Simulation summary

| formula | space group | system | theory | true tensile stress σ at ε = 13.8% [GPa] | true tensile stress σ at ε = 15% [GPa] | true tensile stress σ at ε = 15.6% [GPa] | true tensile stress σ at ε = 16.2% [GPa] | true tensile stress σ at ε = 17.5% [GPa] |
|---|---|---|---|---|---|---|---|---|
| W | Im-3m | ordered alloy with Te on 1 of 16 W sites, neutral W15Te cell of symmetry Pm-3m, in tension along [100], other stresses relaxed | DFT (PBEsol) | 22.7 | 22.6 | 22.3 | 21.6 | 19.8 |